Simulation summary

Calculations on a chemically disordered alloy of Co0.75Zn0.25TiO3 (R-3, no. 148) with DFT-HSE06 yield a theoretical band gap of 3.66 eV.

Calculations on a chemically disordered alloy of Mg0.25Zn0.75SiN2 (Pna2_1, no. 33) with DFT-HSE06 yield a theoretical band gap of 4.97 eV.